{"compound": "pristine TiN(100) against an amorphous SiO2 surface carrying 4.1 OH groups per nm²", "system": "initial uptake of MoCl5 after the inhibitor methanethiol (100 Pa; a full layer wherever it stays), gas-phase precursor at a pressure of 10 Pa", "method": "transition-state theory on r²SCAN+rVV10 (no better than guessing on published processes)", "remark": "this method missed its lab check on sticking probabilities; first steps on ideal surfaces, not a film's selectivity; one patch of a glass that a learned potential made; the slab has a lower form; this approach missed its lab check on selectivity; uptake on SiO2 may be too low; uptake on TiN(100) is rough", "log₁₀ of the uptake-rate ratio of TiN(100) to SiO2 at 250 °C": 1.0, "log₁₀ of the uptake-rate ratio of TiN(100) to SiO2 at 400 °C": 1.7}